formula; symmetry; functional; remark; result
SrIr2SnSb; P4/nmm; PET-OMAD-S (machine-learned potential); -; "shear modulus (Hill average) 35.87 GPa; Young's modulus (Hill average) 97.48 GPa; elastic constant C11 143.5 GPa; elastic constant C12 87.41 GPa; elastic constant C13 102.3 GPa; elastic constant C33 180.8 GPa"
FeMn2CoNi8; No. 162; MACE-MPA-0 (machine-learned potential); -; "shear modulus (Hill average) 80.34 GPa; Young's modulus (Hill average) 207.1 GPa; elastic constant C11 278.6 GPa; elastic constant C12 119.2 GPa; elastic constant C13 82.53 GPa; elastic constant C33 348.1 GPa"
CaHOAt; No. 12; PET-MAD-S 1.6 (machine-learned potential); -; "shear modulus (Hill average) 10.39 GPa; Young's modulus (Hill average) 27.19 GPa; Poisson's ratio (Hill average) 0.308; longitudinal speed of sound in a polycrystal 2.774 km/s; transverse speed of sound in a polycrystal 1.460 km/s; elastic Debye temperature 171.6 K"
Ti2In3; No. 83; PET-OMat-S (machine-learned potential); -; "shear modulus (Hill average) 44.75 GPa; Young's modulus (Hill average) 114.1 GPa; elastic constant C11 136.7 GPa; elastic constant C12 51.22 GPa; elastic constant C13 67.33 GPa; elastic constant C33 115.1 GPa"
Ag8Al3Ga3; Pm; PET-MAD-S 1.6 (machine-learned potential); -; "shear modulus (Hill average) 22.30 GPa; Young's modulus (Hill average) 61.44 GPa; highest zone-centre vibration of the computed cell 281.9 cm⁻¹; energy of mixing from Ag4Al3 and Ag4Ga3 in the R3m structure 3.271 meV/atom; Poisson's ratio (Hill average) 0.378; longitudinal speed of sound in a polycrystal 3.732 km/s"
ordered In0.875Ga0.125Se0.625S0.375; No. 6; rVV10; -; "shear modulus (Hill average) 14.69 GPa; Young's modulus (Hill average) 37.66 GPa; Poisson's ratio (Hill average) 0.282"
Ti6Bi2N; No. 164; PET-OMAD-S (machine-learned potential); -; "shear modulus (Hill average) 32.60 GPa; Young's modulus (Hill average) 89.07 GPa; elastic constant C11 156.5 GPa; elastic constant C12 75.05 GPa; elastic constant C13 82.33 GPa; elastic constant C33 221.5 GPa"
Na3Cu3P2Se2S6; No. 1; PET-OMat-S+D3(BJ) (machine-learned potential); -; "shear modulus (Hill average) 15.11 GPa; Young's modulus (Hill average) 40.52 GPa; highest zone-centre vibration of the computed cell 523.9 cm⁻¹; energy of mixing from Na3Cu3P2S8 and Na3Cu3P2Se8 in the P1 structure 0.206 meV/atom; Poisson's ratio (Hill average) 0.341; longitudinal speed of sound in a polycrystal 4.241 km/s"
Zr2PdAl2; P4/mbm; SevenNet-l3i5 (machine-learned potential); doubtful: the cell is unstable against strain in DFT; "shear modulus (Hill average) 41.32 GPa; Young's modulus (Hill average) 109.7 GPa; elastic constant C11 155.7 GPa; elastic constant C12 105.1 GPa; elastic constant C13 81.38 GPa; elastic constant C33 124.6 GPa"
CaLaAgTe3; P21/m; SevenNet-l3i5+D3(BJ) (machine-learned potential); -; "shear modulus (Hill average) 18.06 GPa; Young's modulus (Hill average) 46.68 GPa; Poisson's ratio (Hill average) 0.292; longitudinal speed of sound in a polycrystal 3.149 km/s; transverse speed of sound in a polycrystal 1.706 km/s; elastic Debye temperature 182.7 K"
Sr2P2O7 (distrontium diphosphate); No. 12; SevenNet-0+D3(BJ) (machine-learned potential); -; "shear modulus (Hill average) 23.00 GPa; Young's modulus (Hill average) 62.87 GPa; Poisson's ratio (Hill average) 0.367; longitudinal speed of sound in a polycrystal 5.541 km/s; transverse speed of sound in a polycrystal 2.542 km/s; elastic Debye temperature 347.3 K"
ordered Mo0.5W0.5PO4F; No. 2; PET-OMat-S (machine-learned potential); -; "shear modulus (Hill average) 20.24 GPa; Young's modulus (Hill average) 54.00 GPa; highest zone-centre vibration of the computed cell 1121 cm⁻¹; energy of mixing from WPO4F and MoPO4F in the C2/c structure -2.405 meV/atom; Poisson's ratio (Hill average) 0.334; longitudinal speed of sound in a polycrystal 4.369 km/s"
YRhBi2; C2/m; PET-OMat-S (machine-learned potential); -; "shear modulus (Hill average) 9.55 GPa; Young's modulus (Hill average) 27.10 GPa; Poisson's ratio (Hill average) 0.420; longitudinal speed of sound in a polycrystal 2.626 km/s; transverse speed of sound in a polycrystal 0.978 km/s; elastic Debye temperature 112.5 K"
TiCo8; No. 139; PET-OMat-S (machine-learned potential); -; "shear modulus (Hill average) 80.06 GPa; Young's modulus (Hill average) 209.1 GPa; elastic constant C11 301.1 GPa; elastic constant C12 90.06 GPa; elastic constant C13 146.9 GPa; elastic constant C33 244.4 GPa"
LaNiGeN; No. 129; MACE-MPA-0 (machine-learned potential); -; "shear modulus (Hill average) 43.36 GPa; Young's modulus (Hill average) 112.7 GPa; elastic constant C11 143.4 GPa; elastic constant C12 50.53 GPa; elastic constant C13 79.27 GPa; elastic constant C33 143.2 GPa"
Rb2ZrCl6 (rubidium hexachlorozirconate); No. 87; r²SCAN; -; "shear modulus (Hill average) 6.48 GPa; Young's modulus (Hill average) 16.62 GPa; elastic constant C11 24.44 GPa; elastic constant C12 6.35 GPa; elastic constant C13 9.39 GPa; elastic constant C33 16.50 GPa"